Computed values

At the DFT-r2SCAN level, tetragonal NdPt₂Si₂ in P4/nmm shows a plasma frequency of 4.81 eV, an RMS Fermi velocity of 5.74 ×10⁵ m/s, a product of resistivity and mean free path of 13.0 ×10⁻¹⁶ Ω m², a ħω_p,min of 3.13 eV, an ωp,max of 5.46 eV and a ρλ along the most favorable axis of 10.3 ×10⁻¹⁶ Ω m².
At the DFT-r2SCAN level, monoclinic TaPd₃Au₄ in C2/m shows a plasma frequency of 3.77 eV, an RMS Fermi velocity of 4.38 ×10⁵ m/s, a product of resistivity and mean free path of 16.4 ×10⁻¹⁶ Ω m², a ħω_p,min of 3.13 eV, an ωp,max of 4.18 eV and a ρλ along the most favorable axis of 13.5 ×10⁻¹⁶ Ω m².
At the DFT-r2SCAN level, tetragonal Mg₄Zr₃ in I4/mmm shows a plasma frequency of 3.65 eV, an RMS Fermi velocity of 4.37 ×10⁵ m/s, a product of resistivity and mean free path of 17.7 ×10⁻¹⁶ Ω m², a ħω_p,min of 1.85 eV, an ωp,max of 4.27 eV and a ρλ along the most favorable axis of 13.1 ×10⁻¹⁶ Ω m².
According to DFT-r2SCAN, ZrCo2Si2 in I4/mmm has a plasma frequency of 4.45 eV, an RMS Fermi velocity of 4.96 ×10⁵ m/s, a product of resistivity and mean free path of 12.9 ×10⁻¹⁶ Ω m², a ħω_p,min of 3.76 eV, an ωp,max of 5.58 eV and a ρλ along the most favorable axis of 8.70 ×10⁻¹⁶ Ω m².
According to DFT-r2SCAN, LaRh2In in P4/mmm has a plasma frequency of 3.01 eV, an RMS Fermi velocity of 5.53 ×10⁵ m/s, a product of resistivity and mean free path of 31.9 ×10⁻¹⁶ Ω m², a ħω_p,min of 2.97 eV, an ωp,max of 3.03 eV and a ρλ along the most favorable axis of 31.3 ×10⁻¹⁶ Ω m².
At the DFT-r2SCAN level, orthorhombic Eu₂AuGe₃ in Fmmm shows a plasma frequency of 1.92 eV, an RMS Fermi velocity of 2.87 ×10⁵ m/s, a product of resistivity and mean free path of 42.6 ×10⁻¹⁶ Ω m², a ħω_p,min of 1.45 eV, an ωp,max of 2.26 eV and a ρλ along the most favorable axis of 33.3 ×10⁻¹⁶ Ω m².
At the DFT-r2SCAN level, trigonal CaAlTeO₆ in P3̄1c shows a plasma frequency of 1.00 eV, an RMS Fermi velocity of 0.94 ×10⁵ m/s, a product of resistivity and mean free path of 49.8 ×10⁻¹⁶ Ω m², a ħω_p,min of 0.80 eV, an ωp,max of 1.30 eV and a ρλ along the most favorable axis of 30.0 ×10⁻¹⁶ Ω m².
At the r²SCAN+rVV10 level, monoclinic CaLaY₂Sb₄ in P2/m shows a plasma frequency of 2.70 eV, an RMS Fermi velocity of 4.65 ×10⁵ m/s, a product of resistivity and mean free path of 34.4 ×10⁻¹⁶ Ω m², a ħω_p,min of 2.40 eV, an ωp,max of 2.84 eV and a ρλ along the most favorable axis of 31.3 ×10⁻¹⁶ Ω m².
According to DFT-r2SCAN, orthorhombic MnCo₂ in Cmcm has a plasma frequency of 5.25 eV, an RMS Fermi velocity of 5.40 ×10⁵ m/s, a product of resistivity and mean free path of 11.6 ×10⁻¹⁶ Ω m², a ħω_p,min of 4.92 eV, an ωp,max of 5.47 eV and a ρλ along the most favorable axis of 10.7 ×10⁻¹⁶ Ω m².
At the DFT-r2SCAN level, La2Pd6Sb3 in P-62m shows a plasma frequency of 2.46 eV, an RMS Fermi velocity of 3.76 ×10⁵ m/s, a product of resistivity and mean free path of 32.6 ×10⁻¹⁶ Ω m², a ħω_p,min of 2.43 eV, an ωp,max of 2.53 eV and a ρλ along the most favorable axis of 27.3 ×10⁻¹⁶ Ω m².
At the DFT-r2SCAN level, tetragonal VPd₆Bi in P4/mmm shows a plasma frequency of 3.04 eV, an RMS Fermi velocity of 3.20 ×10⁵ m/s, a product of resistivity and mean free path of 18.5 ×10⁻¹⁶ Ω m², a ħω_p,min of 2.96 eV, an ωp,max of 3.19 eV and a ρλ along the most favorable axis of 17.8 ×10⁻¹⁶ Ω m².
At the DFT-r2SCAN level, cubic Y₃Fe₄Si₄ in I4̄3m shows a plasma frequency of 1.48 eV, an RMS Fermi velocity of 1.38 ×10⁵ m/s and a product of resistivity and mean free path of 36.0 ×10⁻¹⁶ Ω m².
According to DFT-r2SCAN, tetragonal ordered In₄.₅Ga₀.₅Bi in P4/mmm has a plasma frequency of 6.64 eV, an RMS Fermi velocity of 10.3 ×10⁵ m/s, a product of resistivity and mean free path of 12.4 ×10⁻¹⁶ Ω m², a ħω_p,min of 6.43 eV, an ωp,max of 7.05 eV and a ρλ along the most favorable axis of 11.8 ×10⁻¹⁶ Ω m².
According to r²SCAN+rVV10, LiMnIn4Se8 in R3m has a plasma frequency of 1.08 eV, an RMS Fermi velocity of 2.22 ×10⁵ m/s, a product of resistivity and mean free path of 107 ×10⁻¹⁶ Ω m², a ħω_p,min of 0.99 eV, an ωp,max of 1.24 eV and a ρλ along the most favorable axis of 85.8 ×10⁻¹⁶ Ω m².
At the DFT-r2SCAN level, orthorhombic Fe₃Ni in Immm shows a plasma frequency of 6.79 eV, an RMS Fermi velocity of 5.09 ×10⁵ m/s, a product of resistivity and mean free path of 7.47 ×10⁻¹⁶ Ω m², a ħω_p,min of 6.64 eV, an ωp,max of 7.08 eV and a ρλ along the most favorable axis of 5.79 ×10⁻¹⁶ Ω m².
At the DFT-r2SCAN level, tetragonal Gd₂ThMg in P4/mmm shows a plasma frequency of 3.04 eV, an RMS Fermi velocity of 3.98 ×10⁵ m/s, a product of resistivity and mean free path of 22.6 ×10⁻¹⁶ Ω m², a ħω_p,min of 2.41 eV, an ωp,max of 3.31 eV and a ρλ along the most favorable axis of 19.4 ×10⁻¹⁶ Ω m².